Within DFT (PBE), intermetallic LuMn4Al8 (I4/mmm) is found to have a formation energy of -0.3 eV per atom.
Suzuki-type Li6CoCl8 was studied in MACE-MPA-0 (machine-learned potential), where its formation energy equals -1.7 eV per atom.
Sn2GeSi (Cm) was studied in RPBE (remark: doubtful: it includes the strain energy of another functional's geometry), where its formation energy equals 0.1 eV per atom.
yttrium zirconium cobalt carbide (YZr2Co13C2) (P6/mmm) was studied in DFT (PBE), where its formation energy equals -0.1 eV per atom.